Calculated properties

Within DFT-r2SCAN, Sn8Bi (I4/mmm, no. 139) is found to have a nearest-neighbour Sn–Sn distance of 3.25 Å and a nearest-neighbour Bi–Bi distance of 3.34 Å. Ag2Pd3Te8 (C2/m, no. 12) was studied in r2SCAN+rVV10, where its shortest Pd–Te distance equals 2.67 Å and its shortest Ag–Te distance equals 2.77 Å. Within DFT-r2SCAN, ScZrFe10 (Pmmm, no. 47) is found to have a nearest-neighbour Fe–Fe distance of 2.44 Å, a shortest Sc–Fe distance of 2.83 Å and a shortest Zr–Fe distance of 2.84 Å. Within r2SCAN+rVV10, W3MoTe2Se4S2 (P3m1, no. 156) is found to have a shortest Mo–S distance of 2.44 Å, a shortest W–Se distance of 2.53 Å and a shortest W–Te distance of 2.69 Å. FrRbNaSb (P-3m1, no. 164) was studied in r2SCAN+rVV10, where its shortest Na–Sb distance equals 3.30 Å, its shortest Rb–Na distance equals 3.77 Å and its shortest Fr–Sb distance equals 3.93 Å. Within DFT-r2SCAN, Na2Cr2US6 (C2/m, no. 12) is found to have a shortest Cr–S distance of 2.44 Å, a shortest U–S distance of 2.66 Å and a shortest Na–S distance of 2.80 Å. Within r2SCAN+rVV10, Pb5S2Br6 (C2/m, no. 12) is found to have a shortest Pb–S distance of 2.71 Å and a shortest Pb–Br distance of 3.00 Å. Hf3Zr3FeBi2 (P-62m) was studied in DFT-r2SCAN, where its shortest Hf–Fe distance equals 2.60 Å and its shortest Zr–Bi distance equals 3.04 Å.